DFT results

We ran transition-state theory on r²SCAN+rVV10 on dicarbonyl(methylcyclopentadienyl)(nitrosyl)molybdenum adsorbed on bare Mo(110) (1.12 nm² cell) (remark: the adsorbed molecule has a nearly broken bond) and found that its Arrhenius activation energy of molecular desorption (250 °C) is 6.85 eV, its log10 of the prefactor of molecular desorption in s⁻¹ (250 °C) is 21.5, its log10 of the rate constant of molecular desorption in s⁻¹ (150 °C) is -60.1, its log10 of the rate constant of molecular desorption in s⁻¹ (250 °C) is -44.5, its log10 of the rate constant of molecular desorption in s⁻¹ (350 °C) is -33.9 and its log10 of the rate constant of molecular desorption in s⁻¹ (450 °C) is -26.3. We ran transition-state theory on HSE06-D3(BJ)//r²SCAN+rVV10 on H2O adsorbed on a full inhibitor layer of acetylacetone (enol) (bound by Hacac + OH* → C5H7O2* + H2O; 3.0 per nm²) on hydroxylated m-ZrO2(-111) with 4.5 bridging OH/nm² (simulation cell cross-section 1.33 nm²) (remark: r2SCAN+rVV10 missed its lab check on layers' densities and losses) and found that its Arrhenius activation energy of molecular desorption (250 °C) is 0.64 eV, its log10 of the rate constant of molecular desorption in s⁻¹ (150 °C) is 9.1, its log10 of the rate constant of molecular desorption in s⁻¹ (250 °C) is 10.6, its log10 of the rate constant of molecular desorption in s⁻¹ (350 °C) is 11.5 and its log10 of the rate constant of molecular desorption in s⁻¹ (450 °C) is 12.2. When bis(acetylacetonato)dicarbonylruthenium adsorbed on a full inhibitor layer of bis(dimethylamino)dimethylsilane (bound by SiMe2(NMe2)2 + H* → SiC4H12N* + C2H7N; 2.1 per nm²) on amorphous SiO2 with 4.1 OH per 100 Å² of surface (simulation cell cross-section 1.45 nm²) is calculated with transition-state theory on r²SCAN+rVV10 (remark: not checked against measurements; one patch of a glass that a learned potential made; the slab has a lower form; with estimated vibrations), the Arrhenius activation energy of molecular desorption (250 °C) is 0.69 eV, the log10 of the prefactor of molecular desorption in s⁻¹ (250 °C) is 18.7, the log10 of the rate constant of molecular desorption in s⁻¹ (150 °C) is 10.5, the log10 of the rate constant of molecular desorption in s⁻¹ (250 °C) is 12.1 and the log10 of the rate constant of molecular desorption in s⁻¹ (350 °C) is 13.1. When Mo(CO)6 adsorbed on a full inhibitor layer of bis(dimethylamino)dimethylsilane (bound by SiMe2(NMe2)2 → SiC4H12N* + C2H6N*; 1.3 per nm²), less one molecule per cell, on clean W(110) (simulation cell cross-section 1.48 nm²) is calculated with transition-state theory on optB88-vdW//r²SCAN+rVV10 (remark: not checked against measurements; the adsorbed molecule has taken so much charge that it has all but reacted; with estimated vibrations), the Arrhenius activation energy of molecular desorption (250 °C) is 4.34 eV, the log10 of the rate constant of molecular desorption in s⁻¹ (150 °C) is -32.2, the log10 of the rate constant of molecular desorption in s⁻¹ (250 °C) is -22.3 and the log10 of the rate constant of molecular desorption in s⁻¹ (350 °C) is -15.6. When tetrakis(dimethylamido)hafnium adsorbed on a full inhibitor layer of bis(dimethylamino)dimethylsilane (bound by SiMe2(NMe2)2 + H* → SiC4H12N* + C2H7N; 1.4 per nm²) on Cu2O(100) surface bearing 5.6 bridging OH groups per nm², representing the native oxide of copper (simulation cell cross-section 1.43 nm²) is calculated with transition-state theory on r²SCAN+rVV10 (remark: not checked against measurements; with estimated vibrations), the Arrhenius activation energy of molecular desorption (250 °C) is 0.92 eV, the log10 of the prefactor of molecular desorption in s⁻¹ (250 °C) is 19.1, the log10 of the rate constant of molecular desorption in s⁻¹ (150 °C) is 8.1, the log10 of the rate constant of molecular desorption in s⁻¹ (250 °C) is 10.2 and the log10 of the rate constant of molecular desorption in s⁻¹ (350 °C) is 11.6. When bis(acetylacetonato)dioxomolybdenum adsorbed on a-WO3 with 4.1 OH/nm² (W native oxide model) (simulation cell cross-section 1.46 nm²) is calculated with transition-state theory on r²SCAN+rVV10 (remark: not checked against measurements; one patch of a glass that a learned potential made), the Arrhenius activation energy of molecular desorption (250 °C) is 1.43 eV, the log10 of the prefactor of molecular desorption in s⁻¹ (250 °C) is 19.7, the log10 of the rate constant of molecular desorption in s⁻¹ (150 °C) is 2.7, the log10 of the rate constant of molecular desorption in s⁻¹ (250 °C) is 5.9, the log10 of the rate constant of molecular desorption in s⁻¹ (350 °C) is 8.1 and the log10 of the rate constant of molecular desorption in s⁻¹ (450 °C) is 9.7. We ran transition-state theory on optB88-vdW//r²SCAN+rVV10 on GeH4 adsorbed on a-Si2N2O surface with 1.7 NH2 nm⁻², 3.4 OH nm⁻² and 3.4 NH nm⁻² (simulation cell cross-section 1.18 nm²) (remark: not checked against measurements; one patch of a glass that a learned potential made; the slab has a lower form) and found that its Arrhenius activation energy of molecular desorption (250 °C) is 0.22 eV, its log10 of the rate constant of molecular desorption in s⁻¹ (150 °C) is 11.5, its log10 of the rate constant of molecular desorption in s⁻¹ (250 °C) is 12.1, its log10 of the rate constant of molecular desorption in s⁻¹ (350 °C) is 12.4 and its log10 of the rate constant of molecular desorption in s⁻¹ (450 °C) is 12.6. When HfCl4 adsorbed on a full inhibitor layer of hexafluoroacetylacetone (enol) (bound by Hhfac → C5HO2F6* + ½ H2; 2.7 per nm²), less one molecule per cell, on clean Cu(111) (simulation cell cross-section 1.48 nm²) is calculated with transition-state theory on optB88-vdW//r²SCAN+rVV10 (remark: not checked against measurements; with estimated vibrations), the Arrhenius activation energy of molecular desorption (250 °C) is 0.79 eV, the log10 of the rate constant of molecular desorption in s⁻¹ (150 °C) is 7.4, the log10 of the rate constant of molecular desorption in s⁻¹ (250 °C) is 9.2 and the log10 of the rate constant of molecular desorption in s⁻¹ (350 °C) is 10.4. We ran transition-state theory on r²SCAN+rVV10 on butanethiol adsorbed on bare Ru(0001) (1.01 nm² cell) and found that its Arrhenius activation energy of molecular desorption (250 °C) is 2.02 eV, its log10 of the prefactor of molecular desorption in s⁻¹ (250 °C) is 18.3, its log10 of the rate constant of molecular desorption in s⁻¹ (150 °C) is -5.8, its log10 of the rate constant of molecular desorption in s⁻¹ (250 °C) is -1.2, its log10 of the rate constant of molecular desorption in s⁻¹ (350 °C) is 1.9 and its log10 of the rate constant of molecular desorption in s⁻¹ (450 °C) is 4.2. When (dimethylamino)trimethylsilane adsorbed on F-terminated amorphous Al2O3 (7.2 F nm⁻²) (simulation cell cross-section 1.11 nm²) is calculated with transition-state theory on rev-vdW-DF2//r²SCAN+rVV10 (remark: not checked against measurements; one patch of a glass that a learned potential made; the slab has a lower form), the Arrhenius activation energy of molecular desorption (250 °C) is 1.60 eV, the log10 of the rate constant of molecular desorption in s⁻¹ (150 °C) is 0.7, the log10 of the rate constant of molecular desorption in s⁻¹ (250 °C) is 4.4, the log10 of the rate constant of molecular desorption in s⁻¹ (350 °C) is 6.8 and the log10 of the rate constant of molecular desorption in s⁻¹ (450 °C) is 8.6. When tricarbonyl(trimethylenemethane)ruthenium adsorbed on a full inhibitor layer of (dimethylamino)trimethylsilane (bound by SiMe3(NMe2) → SiC5H14N* + ½ H2; 1.8 per nm²), less one molecule per cell, on clean Pt(111) (simulation cell cross-section 1.67 nm²) is calculated with transition-state theory on rev-vdW-DF2//r²SCAN+rVV10 (remark: not checked against measurements; with estimated vibrations), the Arrhenius activation energy of molecular desorption (250 °C) is 3.42 eV, the log10 of the rate constant of molecular desorption in s⁻¹ (150 °C) is -21.9, the log10 of the rate constant of molecular desorption in s⁻¹ (250 °C) is -14.1 and the log10 of the rate constant of molecular desorption in s⁻¹ (350 °C) is -8.8. We ran transition-state theory on rev-vdW-DF2//r²SCAN+rVV10 on butanethiol adsorbed on Si(100)-(2×1) with one Si–OH and one Si–H per dimer and all Si–OH sites along the same edge of the row (simulation cell cross-section 1.18 nm²) (remark: not checked against measurements) and found that its Arrhenius activation energy of molecular desorption (250 °C) is 0.54 eV, its log10 of the rate constant of molecular desorption in s⁻¹ (150 °C) is 11.4 and its log10 of the rate constant of molecular desorption in s⁻¹ (250 °C) is 12.6.